First-principles data

[MACE-MPA-0 (machine-learned potential)] orthorhombic C3 Ta2 W1 (Immm, orthorhombic): enthalpy of formation = -0.37 eV/atom